amorphous SiO2 with 4.1 OH per nm², reaction O-H* + HfCp(NMe2)3 → O-Hf(NMe2)3* + CpH (HfCp(NMe2)3 = (cyclopentadienyl)tris(dimethylamido)hafnium), 1.45 nm² cell / HSE06-D3(BJ)//r2SCAN+rVV10 (remark: not checked against measurements; includes a surface proton's move; one patch of a glass that a learned potential made; the slab has a lower form) / reaction energy from the separated reactants to the adsorbed products: -1.14 eV / reaction energy between isolated reactants and isolated products: -0.76 eV / E_des of the gaseous product: 0.38 eV
AlMe2Cl adsorbed on bare θ-TaN(0001), ending in Ta, molecularly adsorbed at 1.12 per nm² / vdW-DF2 (remark: the surface is metastable, as it has a lower form; at best metastable, as a reacted form is lower in r2SCAN+rVV10) / shortest adsorbate–surface Cl–Ta distance: 2.57 angstrom